HSE06 predicts that a (1 1 1)-oriented Y₆In₂N surface (Fm3̄m) (film thickness 16.6 Å) has an electron work function of 3.59 eV.
MS1 predicts that a (1 1 0)-oriented TiV₃ surface (Cmcm) (film thickness 9.9 Å) has an electron work function of 3.42 eV.
PBEsol predicts that a (112̄0)-oriented BaMgAuZn surface (R3m) (film thickness 7.0 Å) has an electron work function of 3.16 eV.
r2SCAN+rVV10 predicts that a (0 0 1)-oriented V₁₁Co surface (Immm) (film thickness 12.3 Å) has an electron work function of 4.91 eV.
PBEsol gives a (0 0 1)-oriented Mg₈PdAu₂ surface (Immm) (film thickness 18.7 Å) an electron work function of 3.92 eV.
r2SCAN+rVV10 gives the (001) surface of Ti3In (Pmmn) (10.5 Å film) an electron work function of 4.16 eV.
WC gives a (3 1 1)-oriented α′-Ag₃In surface (Pm3̄m) (film thickness 3.7 Å) an electron work function of 4.08 eV.
HSE06 gives a (1 0 0)-oriented YNiAl₂ surface (Cmmm) (film thickness 4.2 Å) an electron work function of 3.74 eV.
r2SCAN predicts that a (0001)-oriented Mn₂PtNi₉ surface (P3̄m1) (film thickness 12.3 Å) has an electron work function of 5.05 eV.
PBEsol gives a film with its surfaces parallel to the (101̄0) planes of Nb₂IrAl₃ (~9 Å thick, indexed on the ordered crystal's axes, outermost Al replaced by Ga) an electron work function of 3.99 eV.
r2SCAN predicts that a (1 1 0)-oriented Fe₂Co surface (I4/mmm) (film thickness 9.9 Å) has an electron work function of 4.88 eV.
r2SCAN predicts that a film with its surfaces parallel to the (100) planes of NbRh₅ (thickness of about 8 Å, with substitution of the outermost Nb by Mo) has an electron work function of 4.87 eV.
PBEsol predicts that P at the Se position (site 2 of 3) in a sheet of NiTa₂Se₆ (1 out of 18) (remark: doubtful) has an electron work function of 5.30 eV.
r2SCAN gives the (110) surface of Zr2NbAg (P4/mmm) (4.8 Å film) an electron work function of 3.87 eV.
r2SCAN gives a (101̄1)-oriented AgCu₂Sn₄ surface (R3̄m) (film thickness 7.4 Å) an electron work function of 4.28 eV.
PBEsol gives the (001) surface of TaNb5Mo6 (Immm) (20.3 Å film) an electron work function of 4.55 eV.